First-principles data

crystal & space group & case & theory & result \\
\hline
cubic GaN & - & +2.25% [111] uniaxial strain, lateral dimensions fixed & GFN1-xTB (tight binding) & strain energy per atom 3.749 meV/atom; applied uniaxial stress (σ > 0 for tension) 4.032 GPa \\
mercury chromium gallium oxide Hg$_4$CrGaO$_7$ & P6$_3$/mmc, hexagonal & - & PBE+U & a-axis length 3.397 angstrom; c-axis length 38.55 angstrom \\
mercury indium gallium telluride HgInGaTe$_4$ & I-4, tetragonal & biaxially strained by +1.5% in the (001) plane & HSE06@PBE & calculated smallest valence-to-conduction band gap at the same k-point 1.158 eV \\
TaNbCo4 & R-3m & -2% uniaxial strain along [1-100] & PET-OMat-S (machine-learned potential) & strain energy per atom 5.039 meV/atom; applied uniaxial stress (σ > 0 for tension) -6.410 GPa \\